Relaxed structures from a DFT study of these cases:
- the reaction Ti(acnac)* + Hacnac(g) → Ti(acnac)2* + H* (on O) (acnac = 4-iminopent-2-en-2-olate) at a top Ti atom (originally bonded to 5 O) on bare anatase TiO2(101)
- a top Ti atom (originally bonded to 5 O) carrying 1 acnac (the surface has 1 H on its O atoms; acnac = 4-iminopent-2-en-2-olate) on bare anatase TiO2(101)
- a top Ti atom (originally bonded to 5 O) carrying 2 acnac (the surface has 2 H on its O atoms; acnac = 4-iminopent-2-en-2-olate) on bare anatase TiO2(101)

They can include metastable forms and reference structures, such as a clean host or a free molecule. Learned potentials proposed many of the starting structures, and made any amorphous part.

A slab (C10H18N2O130Ti64), relaxed in r2SCAN+rVV10 with the first 48 atoms held:
224
Lattice="12.7285 0 0 -3.7716 12.1569 0 0 0 32.5" pbc="T T F"
O 11.499 0.903 6
O 6.255 2.423 6
O 1.01 3.942 6
O 8.494 5.462 6
O 3.249 6.982 6
O -1.995 8.501 6
O 5.488 10.021 6
O 0.244 11.54 6
O 8.688 0.63 6.66
O 3.443 2.15 6.66
O 10.927 3.67 6.66
O 5.682 5.189 6.66
O 0.438 6.709 6.66
O 7.922 8.229 6.66
O 2.677 9.748 6.66
O -2.568 11.268 6.66
Ti 2.732 0.33 6.878
Ti 10.216 1.849 6.878
Ti 4.971 3.369 6.878
Ti -0.273 4.889 6.878
Ti 7.211 6.408 6.878
Ti 1.966 7.928 6.878
Ti 9.45 9.448 6.878
Ti 4.205 10.967 6.878
Ti 12.449 0.203 7.408
O 1.151 1.494 7.402
Ti 7.205 1.722 7.408
O 8.635 3.014 7.402
Ti 1.96 3.242 7.408
O 3.39 4.533 7.402
Ti 9.444 4.762 7.408
O -1.854 6.053 7.402
Ti 4.199 6.281 7.408
O 5.63 7.573 7.402
Ti -1.045 7.801 7.408
O 0.385 9.092 7.402
Ti 6.439 9.32 7.408
O 7.869 10.612 7.402
Ti 1.194 10.84 7.408
O 2.624 12.132 7.402
O 10.98 1.286 8.378
O 5.735 2.806 8.378
O 0.491 4.326 8.378
O 7.974 5.845 8.378
O 2.73 7.365 8.378
O -2.515 8.884 8.378
O 4.969 10.404 8.378
O -0.276 11.924 8.378
O 7.549 1.469 9.449
O 2.305 2.99 9.448
O 9.787 4.51 9.45
O -0.701 7.548 9.449
O -3.707 12.107 9.448
O 4.543 6.029 9.45
O 6.782 9.068 9.451
O 1.54 10.585 9.457
Ti 11.388 0.987 10.324
Ti 6.139 2.506 10.322
Ti 0.898 4.025 10.324
Ti 8.379 5.548 10.324
Ti 3.134 7.066 10.323
Ti -2.11 8.589 10.324
Ti 5.374 10.106 10.324
Ti 0.144 11.615 10.305
O 4.701 1.224 10.377
O -0.546 2.745 10.38
O 6.939 4.264 10.38
O 1.695 5.783 10.382
O 9.177 7.304 10.38
O 3.934 8.821 10.388
O -1.31 10.343 10.378
O 6.174 11.861 10.381
O 2.373 0.595 10.926
O 9.858 2.113 10.928
O 4.615 3.632 10.929
O -0.631 5.152 10.928
O 6.853 6.672 10.931
O 1.609 8.188 10.935
O 9.093 9.711 10.93
O 3.85 11.23 10.934
Ti 8.431 0.821 10.984
Ti 3.183 2.334 10.984
Ti 10.668 3.861 10.986
Ti 5.424 5.377 10.985
Ti 0.176 6.899 10.985
Ti 7.664 8.421 10.987
Ti 2.432 9.928 11.032
Ti -2.819 11.463 10.983
O 12.245 0.359 11.845
O 6.999 1.876 11.846
O 1.753 3.391 11.844
O 9.236 4.918 11.847
O 3.993 6.435 11.848
O -1.255 7.954 11.845
O 6.23 9.473 11.849
O 0.977 11.003 11.842
O 8.777 0.571 12.953
O 3.534 2.091 12.953
O 11.009 3.608 12.952
O 5.768 5.125 12.954
O 0.516 6.643 12.954
O 8.007 8.166 12.957
O 2.748 9.696 12.975
O -2.484 11.201 12.951
Ti 12.594 0.101 13.812
Ti 7.336 1.621 13.809
Ti 2.102 3.135 13.812
Ti 9.579 4.666 13.813
Ti 4.329 6.179 13.809
Ti -0.908 7.709 13.814
Ti 6.575 9.226 13.814
Ti 1.348 10.73 13.766
O 5.913 0.332 13.865
O 0.677 1.844 13.874
O 8.153 3.369 13.871
O 2.908 4.884 13.869
O 10.394 6.41 13.876
O 5.15 7.925 13.891
O -0.1 9.452 13.859
O 7.391 10.968 13.869
O 11.076 1.221 14.404
O 5.83 2.733 14.424
O 0.579 4.254 14.398
O 8.067 5.778 14.426
O 2.817 7.285 14.42
O -2.419 8.818 14.42
O 5.07 10.343 14.426
O -0.197 11.868 14.401
Ti 4.379 1.444 14.474
Ti -0.858 2.976 14.468
Ti 6.624 4.489 14.47
Ti 1.376 6.011 14.466
Ti 8.868 7.54 14.475
Ti -1.613 10.584 14.47
Ti 5.864 12.095 14.468
Ti 3.667 9.017 14.603
O 8.223 0.967 15.353
O 2.984 2.492 15.356
O 10.467 4.01 15.352
O 5.21 5.517 15.354
O -0.016 7.067 15.357
O 7.465 8.583 15.357
O 2.146 10.137 15.369
O -3.027 11.607 15.355
O 4.79 1.133 16.427
O -0.443 2.671 16.415
O 7.03 4.19 16.418
O 1.742 5.656 16.411
O 9.28 7.248 16.42
O 3.94 8.805 16.421
O -1.198 10.277 16.421
O 6.305 11.84 16.421
Ti 2.63 9.787 17.201
Ti 8.563 0.719 17.373
O 1.905 0.937 17.401
Ti 3.363 2.224 17.397
O 9.381 2.465 17.398
Ti 10.807 3.76 17.388
O 4.111 3.976 17.424
Ti 5.614 5.351 17.358
O -1.105 5.504 17.4
Ti 0.324 6.798 17.391
O 6.498 6.937 17.371
Ti 7.755 8.254 17.375
O 1.174 8.527 17.427
O 8.608 10.095 17.414
Ti -2.665 11.325 17.388
O 3.39 11.565 17.39
Ti 5.562 0.536 17.915
Ti 0.323 2.105 17.909
Ti 7.79 3.627 17.913
Ti 2.499 5.058 17.892
Ti 10.044 6.682 17.914
Ti -0.401 9.719 17.91
Ti 7.096 11.312 17.914
O 9.329 4.849 18.143
O 12.368 0.306 18.204
O 7.102 1.787 18.154
O 1.839 3.287 18.203
O 4.032 6.276 18.181
H 3.954 7.244 18.203
O -1.135 7.886 18.15
O 1.076 10.93 18.152
H 5.472 9.289 18.332
O 6.422 9.486 18.266
O 9.511 0.015 18.814
O 4.317 1.533 18.817
O 11.763 3.053 18.797
O 6.512 4.552 18.809
O 1.284 6.085 18.809
O 8.773 7.615 18.806
O -1.711 10.625 18.808
O 3.506 9.223 18.919
H 4.441 4.596 20.388
H 4.318 11.897 20.484
Ti 3.305 9.427 20.61
H 6.073 2.246 20.691
H 7.622 9.24 20.687
N 3.441 11.491 20.816
H 2.745 4.889 20.892
H -1.193 10.17 21.047
H 7.761 1.83 21.059
C 3.794 5.092 21.117
H 6.192 6.177 21.13
C 4.081 6.563 21.138
H 2.178 7.003 21.093
N 3.097 7.433 21.146
O 1.485 9.73 21.141
C 5.444 6.956 21.183
C 6.356 0.216 21.279
C 5.867 8.253 21.342
C 6.724 1.667 21.351
O 5.038 9.267 21.383
H 7.939 7.731 21.543
C 7.302 8.61 21.52
C 0.778 10.729 21.594
C 1.284 12.002 21.703
C -0.629 10.4 21.956
H 4.397 0.628 22.052
H 4.025 4.656 22.092
H 6.573 2.035 22.368
H 7.416 9.191 22.438
H -1.117 11.232 22.459
H -0.649 9.515 22.595

A slab (C10H18N2O130Ti64), relaxed in r2SCAN+rVV10 with the first 48 atoms held:
224
Lattice="12.7285 0 0 -3.7716 12.1569 0 0 0 32.5" pbc="T T F"
O 11.499 0.903 6
O 6.255 2.423 6
O 1.01 3.942 6
O 8.494 5.462 6
O 3.249 6.982 6
O -1.995 8.501 6
O 5.488 10.021 6
O 0.244 11.54 6
O 8.688 0.63 6.66
O 3.443 2.15 6.66
O 10.927 3.67 6.66
O 5.682 5.189 6.66
O 0.438 6.709 6.66
O 7.922 8.229 6.66
O 2.677 9.748 6.66
O -2.568 11.268 6.66
Ti 2.732 0.33 6.878
Ti 10.216 1.849 6.878
Ti 4.971 3.369 6.878
Ti -0.273 4.889 6.878
Ti 7.211 6.408 6.878
Ti 1.966 7.928 6.878
Ti 9.45 9.448 6.878
Ti 4.205 10.967 6.878
Ti 12.449 0.203 7.408
O 1.151 1.494 7.402
Ti 7.205 1.722 7.408
O 8.635 3.014 7.402
Ti 1.96 3.242 7.408
O 3.39 4.533 7.402
Ti 9.444 4.762 7.408
O -1.854 6.053 7.402
Ti 4.199 6.281 7.408
O 5.63 7.573 7.402
Ti -1.045 7.801 7.408
O 0.385 9.092 7.402
Ti 6.439 9.32 7.408
O 7.869 10.612 7.402
Ti 1.194 10.84 7.408
O 2.624 12.132 7.402
O 10.98 1.286 8.378
O 5.735 2.806 8.378
O 0.491 4.326 8.378
O 7.974 5.845 8.378
O 2.73 7.365 8.378
O -2.515 8.884 8.378
O 4.969 10.404 8.378
O -0.276 11.924 8.378
O 2.304 2.988 9.442
O 9.788 4.509 9.448
O 4.539 6.031 9.443
O 7.55 1.465 9.45
O -0.7 7.549 9.45
O 6.781 9.073 9.451
O 1.543 10.583 9.47
O -3.707 12.105 9.454
Ti 11.391 0.979 10.319
Ti 6.141 2.499 10.323
Ti 0.894 4.023 10.32
Ti 8.382 5.55 10.322
Ti 3.135 7.079 10.317
Ti -2.116 8.597 10.313
Ti 5.368 10.106 10.323
Ti 0.159 11.603 10.319
O 4.704 1.22 10.379
O -0.548 2.744 10.377
O 6.942 4.262 10.378
O 1.692 5.786 10.38
O 9.179 7.307 10.378
O 3.931 8.825 10.389
O -1.308 10.34 10.384
O 6.173 11.861 10.383
O 2.373 0.594 10.924
O 9.856 2.112 10.929
O 4.613 3.629 10.92
O -0.63 5.15 10.935
O 6.853 6.674 10.915
O 1.61 8.191 10.944
O 9.094 9.712 10.93
O 3.849 11.229 10.948
Ti 8.431 0.822 10.99
Ti 3.183 2.329 10.975
Ti 10.666 3.855 10.985
Ti 5.428 5.372 10.968
Ti 0.184 6.893 10.978
Ti 7.662 8.421 10.986
Ti -2.811 11.465 11.002
Ti 2.426 9.936 11.068
O 12.246 0.362 11.848
O 6.998 1.869 11.847
O 1.753 3.387 11.835
O 9.242 4.926 11.844
O 3.996 6.447 11.841
O -1.258 7.959 11.846
O 6.22 9.471 11.849
O 0.98 11.001 11.861
O 3.522 2.081 12.948
O 5.771 5.132 12.919
O 7.996 8.172 12.947
O 8.776 0.563 12.963
O 10.999 3.599 12.951
O 0.517 6.66 12.953
O 2.752 9.689 13.013
O -2.481 11.206 12.969
Ti 12.59 0.096 13.804
Ti 7.342 1.606 13.818
Ti 2.094 3.129 13.8
Ti 9.585 4.669 13.81
O 2.897 4.899 13.835
Ti 4.339 6.202 13.78
Ti -0.932 7.744 13.767
Ti 6.557 9.234 13.809
Ti 1.368 10.711 13.834
O 5.916 0.321 13.892
O 0.674 1.844 13.877
O 8.173 3.356 13.869
O 10.406 6.419 13.882
O 5.142 7.929 13.911
O -0.113 9.464 13.865
O 7.376 10.976 13.861
O 11.071 1.225 14.42
O 5.829 2.736 14.373
O 0.567 4.258 14.353
Ti 6.635 4.477 14.423
O 8.064 5.781 14.375
Ti 1.398 5.993 14.432
O -2.426 8.826 14.423
O -0.195 11.874 14.441
Ti 4.379 1.449 14.469
Ti -0.863 2.974 14.47
O 2.831 7.275 14.482
Ti 8.86 7.545 14.46
O 5.061 10.337 14.466
Ti -1.606 10.596 14.526
Ti 5.861 12.096 14.489
Ti 3.646 9.027 14.685
O 2.99 2.527 15.347
O 5.219 5.492 15.302
O 7.47 8.609 15.343
O 8.21 0.957 15.367
O 10.479 4.035 15.355
O 0.009 7.124 15.357
O 2.126 10.082 15.416
O -3.043 11.627 15.359
O 4.81 1.214 16.421
O -0.436 2.698 16.418
O 7.036 4.183 16.37
O 1.644 5.574 16.378
O 9.221 7.204 16.387
O 6.3 11.836 16.435
O 3.948 8.811 16.509
O -1.218 10.294 16.465
Ti 0.218 6.837 17.238
Ti 5.619 5.362 17.275
O 6.509 6.953 17.322
Ti 8.59 0.722 17.411
O 1.904 0.986 17.378
Ti 3.351 2.249 17.395
O 9.393 2.463 17.379
Ti 10.8 3.738 17.395
H 3.982 7.324 17.392
Ti 7.743 8.271 17.353
Ti 2.664 9.814 17.398
O 8.615 10.108 17.414
Ti -2.676 11.354 17.363
O 4.102 4.012 17.463
O -1.072 5.494 17.465
O 3.414 11.563 17.483
O 1.155 8.523 17.661
Ti 2.515 5.106 17.834
O 4.007 6.403 17.751
Ti 5.563 0.591 17.908
Ti 0.336 2.134 17.912
Ti 7.776 3.638 17.889
Ti 10.003 6.672 17.879
O -1.232 7.906 17.923
Ti 7.111 11.323 17.927
Ti -0.436 9.774 18.046
O 7.107 1.813 18.148
O 9.327 4.836 18.124
O 1.049 10.994 18.074
O 12.369 0.336 18.184
O 1.826 3.345 18.195
H 5.48 9.283 18.328
O 6.424 9.492 18.274
O 6.513 4.595 18.744
O 9.553 0.049 18.824
O 4.299 1.542 18.809
O 11.754 3.052 18.809
O 1.414 6.307 18.763
O 8.771 7.621 18.783
O -1.751 10.739 18.834
O 3.188 9.096 19.025
Ti 1.889 8.029 19.78
O 0.113 8.981 20.009
H 4.431 7.382 20.249
H -2.508 9.247 20.318
N 3.537 6.994 20.529
H 5.068 4.271 20.903
H 5.795 5.868 21.02
H -2.04 7.72 21.047
C 3.64 5.838 21.147
H -0.533 4.615 21.191
O 0.993 6.877 21.217
C -1.975 8.808 21.159
C -0.534 9.171 21.154
C 4.991 5.24 21.4
N 2.295 9.354 21.418
H 3.267 9.634 21.499
C 2.508 5.119 21.577
C 1.241 5.682 21.6
H 2.651 4.127 21.982
C 0.056 4.897 22.071
H -2.45 9.091 22.096
C 0.106 9.624 22.267
C 1.51 9.869 22.31
H 5.128 5.074 22.471
H 0.343 3.989 22.597
H -0.574 5.519 22.708
H -0.486 9.848 23.144
H 1.62 11.732 23.346
C 2.043 10.728 23.417
H 3.129 10.797 23.387
H 1.74 10.32 24.384

A slab (C10H18N2O130Ti64), relaxed in r2SCAN+rVV10 with the first 48 atoms held:
224
Lattice="12.7285 0 0 -3.7716 12.1569 0 0 0 32.5" pbc="T T F"
O 11.499 0.903 6
O 6.255 2.423 6
O 1.01 3.942 6
O 8.494 5.462 6
O 3.249 6.982 6
O -1.995 8.501 6
O 5.488 10.021 6
O 0.244 11.54 6
O 8.688 0.63 6.66
O 3.443 2.15 6.66
O 10.927 3.67 6.66
O 5.682 5.189 6.66
O 0.438 6.709 6.66
O 7.922 8.229 6.66
O 2.677 9.748 6.66
O -2.568 11.268 6.66
Ti 2.732 0.33 6.878
Ti 10.216 1.849 6.878
Ti 4.971 3.369 6.878
Ti -0.273 4.889 6.878
Ti 7.211 6.408 6.878
Ti 1.966 7.928 6.878
Ti 9.45 9.448 6.878
Ti 4.205 10.967 6.878
Ti 12.449 0.203 7.408
O 1.151 1.494 7.402
Ti 7.205 1.722 7.408
O 8.635 3.014 7.402
Ti 1.96 3.242 7.408
O 3.39 4.533 7.402
Ti 9.444 4.762 7.408
O -1.854 6.053 7.402
Ti 4.199 6.281 7.408
O 5.63 7.573 7.402
Ti -1.045 7.801 7.408
O 0.385 9.092 7.402
Ti 6.439 9.32 7.408
O 7.869 10.612 7.402
Ti 1.194 10.84 7.408
O 2.624 12.132 7.402
O 10.98 1.286 8.378
O 5.735 2.806 8.378
O 0.491 4.326 8.378
O 7.974 5.845 8.378
O 2.73 7.365 8.378
O -2.515 8.884 8.378
O 4.969 10.404 8.378
O -0.276 11.924 8.378
O 7.549 1.465 9.45
O 2.303 2.987 9.446
O 9.788 4.51 9.447
O 4.539 6.03 9.446
O -0.702 7.549 9.446
O 6.782 9.073 9.451
O 1.544 10.586 9.468
O -3.706 12.104 9.455
Ti 11.393 0.979 10.322
Ti 6.138 2.5 10.323
Ti 0.895 4.021 10.322
Ti 8.38 5.549 10.321
Ti 3.137 7.077 10.318
Ti -2.116 8.599 10.312
Ti 5.371 10.108 10.324
Ti 0.156 11.604 10.315
O 4.702 1.219 10.382
O -0.547 2.744 10.378
O 6.937 4.264 10.376
O 1.694 5.785 10.377
O 9.179 7.306 10.381
O 3.933 8.825 10.388
O -1.309 10.342 10.381
O 6.174 11.861 10.384
O 2.373 0.593 10.929
O 9.857 2.112 10.928
O 4.612 3.629 10.925
O -0.63 5.151 10.934
O 6.852 6.674 10.918
O 1.61 8.193 10.931
O 9.095 9.712 10.932
O 3.85 11.23 10.948
Ti 8.431 0.824 10.989
Ti 3.181 2.33 10.981
Ti 10.666 3.856 10.985
Ti 5.427 5.372 10.975
Ti 0.187 6.893 10.971
Ti 7.663 8.42 10.986
Ti -2.813 11.466 11.006
Ti 2.431 9.932 11.062
O 12.248 0.363 11.849
O 6.999 1.874 11.845
O 1.752 3.389 11.839
O 9.234 4.916 11.842
O 3.993 6.45 11.846
O -1.25 7.965 11.841
O 6.221 9.471 11.85
O 0.976 10.994 11.86
O 5.766 5.134 12.927
O 0.531 6.666 12.941
O 7.996 8.17 12.947
O 8.774 0.569 12.962
O 3.52 2.082 12.955
O 10.999 3.602 12.952
O 2.75 9.68 13.006
O -2.48 11.205 12.976
Ti 12.595 0.098 13.815
Ti 7.334 1.608 13.817
Ti 2.094 3.131 13.808
Ti 9.578 4.668 13.809
O 2.896 4.9 13.844
Ti 4.329 6.205 13.788
Ti -0.936 7.739 13.761
Ti 6.563 9.236 13.809
Ti 1.364 10.716 13.813
O 5.903 0.332 13.868
O 0.671 1.847 13.88
O 8.163 3.358 13.868
O 10.387 6.42 13.85
O 5.143 7.932 13.919
O -0.099 9.453 13.899
O 7.376 10.98 13.86
O 11.069 1.229 14.422
O 5.823 2.735 14.389
O 0.568 4.257 14.361
Ti 6.628 4.479 14.43
O 8.06 5.78 14.391
Ti 1.385 5.996 14.43
O -2.422 8.825 14.421
O -0.195 11.87 14.439
Ti 4.375 1.448 14.478
Ti -0.867 2.977 14.473
O 2.825 7.283 14.492
Ti 8.861 7.54 14.459
O 5.066 10.34 14.46
Ti -1.609 10.595 14.534
Ti 5.86 12.102 14.483
Ti 3.655 9.035 14.682
O 5.213 5.496 15.31
O -0.052 7.043 15.328
O 7.48 8.615 15.342
O 8.195 0.948 15.366
O 2.984 2.525 15.356
O 10.471 4.037 15.353
O 2.179 10.151 15.398
O -3.044 11.629 15.367
O 4.795 1.196 16.433
O -0.438 2.707 16.423
O 7.03 4.178 16.376
O 1.65 5.6 16.4
O 9.245 7.214 16.388
O 6.296 11.845 16.428
O 3.948 8.828 16.522
O -1.23 10.309 16.478
Ti 0.226 6.892 17.23
Ti 5.624 5.372 17.281
O 6.523 6.946 17.308
O 1.05 8.596 17.293
Ti 2.607 9.807 17.344
Ti 8.577 0.72 17.409
O 1.903 0.998 17.407
Ti 3.346 2.262 17.407
O 9.378 2.462 17.38
Ti 10.801 3.757 17.397
Ti 7.76 8.274 17.35
O 8.622 10.108 17.439
Ti -2.669 11.357 17.397
O 4.077 4.032 17.456
O -1.087 5.496 17.462
H 3.974 7.331 17.488
O 3.397 11.545 17.504
O 4.025 6.406 17.821
Ti 5.552 0.582 17.924
Ti 0.328 2.144 17.92
Ti 7.772 3.628 17.89
Ti 2.508 5.132 17.854
Ti 10.006 6.659 17.885
Ti 7.104 11.324 17.914
O -1.227 7.897 17.994
Ti -0.428 9.755 18.031
O 9.313 4.835 18.131
H 5.453 9.274 18.09
O 1.044 10.98 18.133
O 12.359 0.344 18.181
O 7.095 1.804 18.151
O 1.816 3.372 18.217
O 6.393 9.487 18.197
O 9.547 0.043 18.818
O 4.3 1.559 18.818
O 11.743 3.056 18.813
O 6.503 4.586 18.75
O 1.438 6.423 18.778
O 8.765 7.618 18.783
O -1.75 10.72 18.849
O 3.035 8.963 18.994
Ti 1.999 7.929 20.016
O 0.222 8.882 20.038
H 4.528 7.258 20.323
H -2.426 9.089 20.265
H 5.558 4.886 20.702
N 3.647 6.921 20.702
H -1.93 7.599 21.054
C -1.9 8.692 21.131
C -0.471 9.096 21.152
C 3.795 5.834 21.444
O 1.1 6.761 21.425
C 5.175 5.29 21.644
N 2.354 9.364 21.555
H -0.356 4.505 21.722
H 3.305 9.704 21.653
H 5.855 6.091 21.943
C 2.705 5.16 22.017
C 1.403 5.648 21.967
H -2.409 8.991 22.045
C 0.113 9.624 22.267
H 5.192 4.505 22.397
C 1.503 9.927 22.357
H 2.895 4.236 22.543
C 0.262 4.871 22.547
H 0.596 4.022 23.139
H -0.525 9.882 23.101
H -0.361 5.531 23.152
H 1.55 11.902 23.157
C 1.945 10.913 23.396
H 3.031 10.971 23.462
H 1.543 10.635 24.373
